Calculated properties

| Crystal | Symmetry | Case | Functional | Remark | Result |
|---|---|---|---|---|---|
| first transition state in the aqueous cleavage of the Ge-O bond of Ge(OH)3-OSiH3 (a cluster model of SiGe's oxide) by oxalic acid | - | 3 further explicit waters, etchant at 1 mol/L, associative path; at this point: Ge-O forms | ωB97M-V/SMD//B3LYP-D4 | - | Wiberg bond index of the Ge–O bond to the leaving group 0.72; charge of the central Ge in Knizia's intrinsic atomic orbital scheme 1.78 e; IAO-derived partial atomic charge on the O being displaced -0.98 e; Ge-O WBO (bond being formed) 0.15 |
| wurtzite GaN | - | vacancy–Mn defect pair (V_N–Mn_Ga), charge +2, spin 3/2, about Cs symmetry, nucleus: Ga with 4 N at 1.93 to 1.95 Å, 3.24 Å from the atom with the most spin, mean of 2 alike | DD-PBE0 on HSE06 geometries | may be spin-contaminated; the isotropic part lacks core polarization | ⁶⁹Ga isotropic hyperfine coupling 24.4 MHz; dipolar hyperfine coupling T(⁶⁹Ga) (A∥ = A_iso + 2T) 1.82 MHz |
| HfAl2O5 with an amorphous structure | - | one H2 molecule, closest guest–host pair H···O at 1.74 Å, in one cell's bottleneck centred 1.61 Å from the nearest atom of the glass without the guest | PBE0-D3(BJ) on r²SCAN+rVV10 geometries | not checked against measurements; a learned potential made the glass; bonds of the glass change; for the intact gas, which may also react with the glass; one of the path's saddles is unconfirmed, so the barrier may be too low | permeation energy barrier ΔE_perm (top of the easiest pathway through the glass, with the free gas as zero) 2.10 eV; diffusion activation energy E_D (maximum along the most favourable pathway through the glass, measured from the most stable site) 1.92 eV |
| the reaction Ni(dmap)2(g) + CH3CH(CH3)OH(g) → Ni(s) + CH3C(CH3)O(g) + 2 HCN(g) + 2 CO(g) + 6 CH4(g) | - | dmap: 1-dimethylamino-2-propoxide | r²SCAN+rVV10//rev-vdW-DF2 | this method missed its lab check, putting depositions too far uphill | electronic contribution to the reaction energy 3.35 eV; ΔG_rxn (200 °C, each gas at 1 bar) -4.50 eV; ΔG_rxn (300 °C, each gas at 1 bar) -5.95 eV; ΔG_rxn (400 °C, each gas at 1 bar) -7.38 eV |
| a free-standing (001) film of 6 cation layers cut from tetragonal (P42/nmc) HfO2 | - | indexed on a 3.6 × 3.6 × 5.2 Å cell, with 2 H2O taken up on each face per 25 Å² cell | r²SCAN+rVV10 | not checked against measurements; the film left that phase as it relaxed, and what it became depends on the search; sensitive to the arrangement of H | absolute difference in E_vac between the top and bottom surfaces 0.00 eV |
| amorphous In-Ga-Zn oxide (In:Ga:Zn = 2:3:1) | - | Ga atom (bonded to 4 O; 3.99 Å from the defect) at an O vacancy holding one H (charge +1; as H on metal; the missing O was bonded to 1 In, 2 Ga and 1 Zn; nearest metals Ga at 2.0 Å, Zn at 2.1 Å, In at 2.3 Å, Ga at 2.4 Å and Ga at 3.4 Å) | LAK on r²SCAN geometries | such values missed their lab check; a learned potential made the glass; includes a lasting rearrangement of the glass | ⁷¹Ga quadrupolar coupling constant C_Q 13.8 MHz |
| corundum (Al2O3) | - | Ru atom occupying an Al lattice site, charge +1, spin 1, about C1 symmetry, nucleus: Al with 6 O at 1.83 to 2.02 Å, 2.85 Å from the atom with the most spin | PBEsol on HSE06 geometries | the isotropic part lacks core polarization | isotropic ²⁷Al HFCC 9.58 MHz; ²⁷Al anisotropic hyperfine constant b (A∥ = a + 2b) 1.03 MHz |
| MoO2Cl2 on bare (unpassivated) zincblende ZnS(110) | - | adsorbed as the whole molecule, 0.82 per square nanometre | rev-vdW-DF2//r²SCAN+rVV10 | the same calculation in r2SCAN+rVV10 missed its lab check | adsorption energy (negative if bound) -0.98 eV |
| SiBr2 on a ScSi(010) surface terminated by both Sc and Si atoms (indexed with c < a < b) | - | - | r²SCAN+rVV10//rev-vdW-DF2 | the same calculation in rev-vdW-DF2 missed its lab check | adsorption energy E_ads (negative = bound) -3.65 eV; E_form (ref. HBr(g), SiH4(g), H2(g)) -3.59 eV |
| bare iridium (111) substrate | - | band of the Si-H stretch of SiH2 bonded to three Ir (the lower in wavenumber of 2 such; one mode per cell) at the reacting site before the step SiH3* → SiH2* + H* (earlier: SiH4 dissociates at its bond to H), 1.0 nm² supercell | rev-vdW-DF2 | not checked against measurements; one H had left the Si atom beforehand, which the equation doesn't show | out-of-plane IR intensity per cell 8.9 km/mol |
| Si(100)-(2×1), with one OH and one H on each dimer, and every OH on the same side of the row | - | Ti atom (bonded to 4 O, and to O of the surface) of intact adsorbed Ti(OMe)4, coverage 0.85 per nm² | r²SCAN on r²SCAN+rVV10 geometries | the surface is metastable, as it has a lower form; at best metastable, as a reacted form is lower; less sure, as electrons probably drifted into a level that the hole pulls down | q_Bader(Ti) with the core hole (hole charge included) 2.02 e; extra electrons in the adsorbate's Bader volumes with the core hole relative to the ground state (overestimate of charge transfer) 0.17 |
| cubic Y2O3 | Ia-3, no. 206 | Si–N defect pair (Si_Y–N_O), charge +3, spin 1/2, on the Y site with 6 O at a mean 2.28 Å, about C1 symmetry, nucleus: Y with 6 O at 2.17 to 2.66 Å, 3.48 Å from the atom with the most spin | r²SCAN on HSE06 geometries | - | spin density integrated over the atom's Voronoi cell 0.005 electrons |
| Si3H8* → SiH3SiH2SiH2* + H* on Si-precovered Co/Si-terminated CoSi(100) (13.7 Si/nm²) | - | 1.17 nm² surface supercell | harmonic transition-state theory on RPBE//rev-vdW-DF2 | the reactant is unbound in this method, so this means little | log10(k_1/s⁻¹), forward step, T = 200 °C 3.3; log10(k_1/s⁻¹), forward step, T = 300 °C 4.7; log10(k_1/s⁻¹), forward step, T = 400 °C 5.8 |
| polar orthorhombic (Pca21) ZrO2 with Ca on 6.25% of the cation sites and compensating vacancies on 3.12% of the O sites | - | film constrained in plane to the (001) net of the polar phase, biaxially strained by -2%, own lowest-energy orientation, alloy modeled by one Zr30Ca2O62 SQS | r2SCAN | not checked against measurements; the monoclinic phase is strongly distorted | total energy referenced to the monoclinic film -4.8 meV per formula unit |
| amorphous SiO2 with a surface OH density of 4.1 nm⁻² | - | reaction O-H* + Zr(NMe2)4 → O-Zr(NMe2)3* + HNMe2 (first ligand exchange), 1.45 nm² surface cell | HSE06-D3(BJ)//r²SCAN+rVV10 | one patch of a glass that a learned potential made; other bonds change too | calculated HOMO–LUMO gap of the thin slab after reaction (including surface states, any gaseous by-product removed) 3.93 eV; E_HOMO − E_vac of the slab after the reaction step with any gaseous product removed -5.53 eV; position of the reacted slab's lowest empty electronic state relative to E_vac after release of any product gas -1.61 eV |
| originally adsorbate-free NiSi(010) (space group setting Pnma, shortest cell edge b) after an uptake of 7.1 N atoms/nm² | - | reaction NH3(g) → N(surface) + 3/2 H2(g), surface unit cell of 1.13 nm² | rev-vdW-DF2//r²SCAN+rVV10 | not checked against measurements; a rebuilt layer, which a real surface needn't reach; the starting surface has a lower form | avg. reaction energy, zero to current coverage -0.19 eV |
| B1 MgO | - | vacancy–N defect pair (V_Mg–N_O), charge +1, spin 1, about Cs symmetry, nucleus: Mg with 6 O at 2.03 to 2.26 Å, 2.81 Å from the atom with the most spin, mean of 2 alike | r²SCAN on HSE06 geometries | the isotropic part lacks core polarization | ²⁵Mg isotropic hyperfine coupling constant -1.21 MHz; anisotropic ²⁵Mg hyperfine coupling constant b (A∥ = a + 2b) -0.28 MHz |
| β-Si3N4(0001) with surface densities of 6.0 nm⁻² for OH and 6.0 nm⁻² for NH | - | band of the O-H stretch of hydrogen-bonded OH bonded to Si (one mode per cell) at the reacting site after the step O-H* + HfCl4 → O-HfCl3* + HCl, 1.5 nm² supercell | rev-vdW-DF2 | the product may have lower forms | ⟨d⟩ of the stretching bonds 0.981 Å |
| TiN | Fm-3m, no. 225 | V_Ti–P complex | RPBE on rescaled r²SCAN geometries | not checked against measurements; the small cell strains the interstitial, raising its energy | log10 of the vacancy concentration per host atom required to trap 50% of the P at 100 °C -66.4; log10 of the vacancy concentration per host atom required to trap 50% of the P at 400 °C -37.0; log10 of the vacancy concentration per host atom required to trap 50% of the P at 800 °C -23.3 |
| h-BN | P63/mmc, no. 194 | Be–B defect pair (Be_B–B_N), at the measured lattice, charge 0, spin 1/2, about Cs symmetry, nucleus: N with 3 B at 1.45 to 1.47 Å, 2.51 Å from the atom with the most spin, mean of 2 alike | r²SCAN on HSE06 geometries | in a test radical the isotropic part was over 25% off the all-electron value | a_iso(¹⁴N) 0.70 MHz; dipolar hyperfine coupling T of ¹⁴N (A∥ = A_iso + 2T) 1.10 MHz |
| In-Ga-Zn oxide (amorphous, 3:2:1 metal atomic ratio) | - | O atom (bonded to 3 In and 1 Zn; 3.53 Å from the defect) at an O vacancy holding one H (charge +1; as H on metal; the missing O was bonded to 1 Ga and 3 Zn; nearest metals Ga at 1.8 Å, Zn at 2.1 Å, Zn at 2.4 Å, Zn at 2.5 Å and In at 3.2 Å) | r2SCAN | not checked against measurements; a learned potential made the glass; without the cell's charged background, about 0.2 eV higher per unit of positive charge; with the core hole its sign may differ | initial-state chemical shift of the O 1s binding energy from its mean in the defect-free film -0.29 eV; initial-state contribution to the O 1s binding energy shift, referenced to the same atom with no defect present 0.04 eV |
| *NH3 → *NH2 + *H on CO*-precovered Mo(110), 12.5 CO* nm⁻² | - | 1.12 nm² surface supercell | RPBE//rev-vdW-DF2 | not checked against measurements | reaction energy for separately adsorbed reactants and products 0.25 eV |
| reaction Al(C2H5)(dmap)* → Al(dmap)* + C2H5* on Al/Cu-terminated θ-CuAl2(101) | - | dmap: 1-dimethylamino-2-propoxide | optB88-vdW//rev-vdW-DF2 | the same calculation in rev-vdW-DF2 missed its lab check | activation energy from the adsorbed reactant 1.00 eV |
| the reaction Al(CH3)3* → Al(CH3)2* + CH3* on Al/Sc-terminated Al3Sc(111) precovered with 2.5 acac per nm² | - | 2.03 nm² cell, acac: acetylacetonate | optB88-vdW//rev-vdW-DF2 | the same calculation in rev-vdW-DF2 missed its lab check on clean surfaces' barriers; the layer rearranges into a higher form than its reference, and a lower one may exist | activation energy from the adsorbed reactant 0.60 eV; reverse E_a relative to isolated adsorbed products 1.28 eV; transition-state energy referenced to the vapor-phase reactant -0.37 eV |
| surface step Al(C2H5)2* → Al(C2H5)* + C2H5* on aluminum/copper-terminated η2-CuAl(001), cell axes b < c < a | - | - | harmonic transition-state theory on rev-vdW-DF2 | this method missed its lab check on barriers | log10(k_1/s⁻¹), forward step, T = 200 °C 9.6; log10(k_1/s⁻¹), forward step, T = 300 °C 10.2; log10(k_1/s⁻¹), forward step, T = 400 °C 10.6; log10 of the reverse rate constant in s⁻¹ at 300 °C, per site at unit coverages 7.2 |
| gaseous Zr(NMe2)(OH)2 | - | name: (dimethylamido)dihydroxozirconium | G0W0@ωB97X-D3(BJ)//ωB97X-D3(BJ) | not checked against measurements | binding energy of the occupied level numbered 1 from the HOMO, degenerate sets counted once 6.0 eV; binding energy of the occupied level numbered 2 from the HOMO, degenerate sets counted once 8.4 eV; binding energy of the occupied level numbered 3 from the HOMO, degenerate sets counted once 10.7 eV; binding energy of the occupied level numbered 4 from the HOMO, degenerate sets counted once 11.4 eV; binding energy of the occupied level numbered 5 from the HOMO, degenerate sets counted once 11.8 eV; binding energy of the occupied level numbered 6 from the HOMO, degenerate sets counted once 12.0 eV |
| reaction Al(CH3CH(CH2)CH3)2(dmap)* → Al(CH3CH(CH2)CH3)2* + dmap* on Al-terminated Ni2Al3(10-11) | - | dmap: 1-dimethylamino-2-propoxide | harmonic transition-state theory on RPBE//rev-vdW-DF2 | - | log10(k_1/s⁻¹), forward step, T = 200 °C 7.4; log10(k_1/s⁻¹), forward step, T = 300 °C 8.5; log10(k_1/s⁻¹), forward step, T = 400 °C 9.3; log10 of the reverse rate constant in s⁻¹ at 300 °C, per site at unit coverages 3.9; log10 of the probability of reaction per surface impingement from the gas at 300 °C -10.6 |
| amorphous InGaZnO4 with 6.9 OH per nm² | - | surface Ga atom (bonded to 4 O, and to F of the adsorbate; 1.1 Å below the adsorbate-free surface's top heavy atom) beside the adsorbed product of the step O-H* + O-MoF5* → (O)2MoF4* + HF (earlier: MoF6 binds at O-H and loses F as HF), coverage 0.86 per nm² | r²SCAN ΔSCF on r²SCAN+rVV10 geometries | its lab check passed, but had no case like this; one small patch, and a learned potential made the glass; the surface is metastable, as it has a lower form; the product may have lower forms | Ga 2p3/2 relative binding energy (substrate line set to zero) 0.83 eV; initial-state contribution to the Ga 2p3/2 core-level shift relative to the substrate peak 0.31 eV; Ga 2p3/2 core-level shift from the substrate line (final-state part only) 0.52 eV |
| vapor-phase conversion of Al(CH3)3 to Al(CH3C(O)O)(CH3)2 by protonolysis with CH3C(O)OH (byproduct CH4) | - | - | PBE0-D3(BJ)//ωB97X-D3(BJ) | - | ΔH of reaction at 298 K -215.9 kJ mol⁻¹ |
| amorphous In-Zn-O with In:Zn = 1:3 | - | O atom (neighbours Zn at 1.99 Å (which has 3 O), Zn at 2.06 Å (4 O), In at 2.12 Å (5 O), In at 2.19 Å (6 O); 2.0 Å from the defect) at an O vacancy (charge 0; the missing O was bonded to 3 In and 1 Zn; nearest metals In at 1.8 Å, In at 2.0 Å, Zn at 2.5 Å, In at 2.7 Å and In at 3.5 Å), broadening width 1 eV, energies corrected to reproduce the experimental peak in ZnO | r²SCAN with a full core hole | not checked against measurements; a learned potential made the glass; it may ionize in a larger cell | O K-edge absorption cross section at the 1st of 3 peaks 1.29 Mb; X-ray absorption cross-section σ at the 2nd of 3 O K-edge peaks 0.64 Mb; photoabsorption cross-section σ at the 3rd of 3 O K-edge peaks 0.51 Mb |
| gas-phase dissociation Te(NHMe)(NEtMe) → Te(NEtMe) + NHMe | - | - | r²SCAN-D4//ωB97X-D3(BJ) | not checked against measurements | bond cleavage energy at 0 K 1.73 eV |
| amorphous In-Ga-O with In:Ga = 1:5 | - | Ga atom (bonded to 4 O; 3.17 Å from the defect) at interstitial H (charge -1; as H on metal; nearest metals Ga at 1.7 Å, Ga at 1.8 Å, Ga at 2.7 Å, Ga at 3.2 Å and Ga at 3.2 Å) | LAK on r²SCAN geometries | such values missed their lab check; a learned potential made the glass; usually not the lowest form at this charge | ⁷¹Ga quadrupolar coupling constant C_Q -22.5 MHz |